Simulation summary

Crystal  Case  Functional  Remark  Result
amorphous InGaZnO$_{4}$ quenched at 3 K/ps  O atom (bonded to 3 In and 1 Zn at 2.02 to 2.35 Å), pristine structure from quench run 1  r2SCAN with semicore states  such values missed their lab check; a learned potential made the glass  quadrupole coupling C_Q of ¹⁷O -1.87 MHz
amorphous In-Ga-Zn-O (In:Ga:Zn = 2:1:1)  O atom (bonded to 3 In and 1 Zn at 1.99 to 2.34 Å), pristine structure from quench run 7  LAK on r2SCAN geometries  such values missed their lab check; a learned potential made the glass  quadrupole coupling C_Q of ¹⁷O 3.13 MHz
amorphous In-Ga-Zn oxide (In:Ga:Zn = 1:2:1)  O atom (bonded to 2 In and 2 Ga; 2.53 Å from the defect) at interstitial H (charge -1; as H on metal; nearest metals Zn at 1.6 Å, Ga at 1.8 Å, In at 3.1 Å, Ga at 3.2 Å and Ga at 3.2 Å)  HSE06 on r2SCAN geometries  such values missed their lab check; a learned potential made the glass; usually not the lowest form at this charge  quadrupole coupling C_Q of ¹⁷O 3.80 MHz
amorphous In-Ga-Zn-O (In:Ga:Zn = 5:1:6)  O atom (bonded to 1 In and 3 Zn; 2.90 Å from the defect) at an O vacancy (charge +2; the missing O was bonded to 2 In and 2 Zn; nearest metals Zn at 2.3 Å, In at 2.4 Å, Zn at 2.5 Å, In at 2.6 Å and Zn at 3.0 Å)  HSE06 on r2SCAN geometries  such values missed their lab check; a learned potential made the glass  quadrupole coupling C_Q of ¹⁷O 1.79 MHz
amorphous In-Ga-Zn-O (In:Ga:Zn = 4:2:3)  O atom (bonded to 2 In and 2 Zn at 1.98 to 2.25 Å), pristine structure from quench run 3  r2SCAN with semicore states  such values missed their lab check; a learned potential made the glass; the sign means little, as η is near 1  quadrupole coupling C_Q of ¹⁷O -2.08 MHz
amorphous In-Ga-Zn-O (In:Ga:Zn = 2:1:3)  O atom (bonded to 3 In and 1 Zn; 3.34 Å from the defect) at interstitial H (charge -1; as a hydroxyl; nearest metals In at 2.5 Å, Zn at 2.7 Å, In at 2.8 Å, In at 2.8 Å and In at 3.1 Å)  r²SCAN  such values missed their lab check; a learned potential made the glass; it may ionize in a larger cell; metals trap two of the electrons, and in HSE06 such forms are almost never as stable as charge +1; includes a lasting rearrangement of the glass  quadrupole coupling C_Q of ¹⁷O -4.03 MHz; field-gradient asymmetry η 0.65
amorphous In-Ga-Zn-O (In:Ga:Zn = 1:3:2)  O atom (bonded to 1 In and 2 Ga; 3.88 Å from the defect) at an O vacancy (charge 0; the missing O was bonded to 3 Ga; nearest metals Ga at 1.4 Å, Ga at 1.7 Å, Ga at 2.1 Å, Ga at 3.5 Å and Ga at 3.5 Å)  r²SCAN  such values missed their lab check; a learned potential made the glass  quadrupole coupling C_Q of ¹⁷O 3.25 MHz; field-gradient asymmetry η 0.36
amorphous In-Ga-Zn-O (In:Ga:Zn = 4:1:1)  O atom (bonded to 2 In and 1 Ga; 1.66 Å from the defect) at interstitial H (charge +1; as a hydroxyl; nearest metals In at 2.7 Å, Ga at 2.7 Å, In at 2.7 Å, In at 2.8 Å and In at 2.9 Å)  LAK on r2SCAN geometries  such values missed their lab check; a learned potential made the glass  quadrupole coupling C_Q of ¹⁷O 2.57 MHz
amorphous In-Ga-Zn oxide (In:Ga:Zn = 10:1:1)  O atom (bonded to 4 In at 2.09 to 2.32 Å), defect-free, quenched sample 2  HSE06 on r2SCAN geometries  such values missed their lab check; a learned potential made the glass  quadrupole coupling C_Q of ¹⁷O 3.60 MHz
amorphous In-Ga-Zn-O (In:Ga:Zn = 3:2:1)  O atom (bonded to 2 In, 1 Ga and 1 Zn at 1.94 to 2.18 Å), pristine structure from quench run 1  LAK on r2SCAN geometries  such values missed their lab check; a learned potential made the glass  quadrupole coupling C_Q of ¹⁷O -2.55 MHz
amorphous In-Zn oxide (In:Zn = 1:3)  O atom (bonded to 3 In and 2 Zn; to 3 In and 1 Zn without the defect; 3.35 Å from the defect) at an O vacancy (charge 0; the missing O was bonded to 2 In and 2 Zn; nearest metals In at 1.7 Å, Zn at 2.3 Å, In at 2.5 Å, Zn at 2.6 Å and Zn at 3.1 Å)  HSE06 on r2SCAN geometries  such values missed their lab check; a learned potential made the glass; it may ionize in a larger cell; includes a lasting rearrangement of the glass  quadrupole coupling C_Q of ¹⁷O 4.88 MHz
amorphous In-Ga-Zn-O (In:Ga:Zn = 1:1:2)  O atom (neighbours Ga at 1.89 Å (which has 4 O), Zn at 1.97 Å (5 O), Zn at 2.06 Å (4 O), In at 2.63 Å (6 O); 2.02 Å from the defect) at an O vacancy (charge +2; the missing O was bonded to 2 In and 2 Zn; nearest metals Zn at 2.0 Å, In at 2.4 Å, In at 2.4 Å, Zn at 3.0 Å and Ga at 3.4 Å)  r²SCAN  such values missed their lab check; a learned potential made the glass; includes a lasting rearrangement of the glass  quadrupole coupling C_Q of ¹⁷O -3.54 MHz; field-gradient asymmetry η 0.38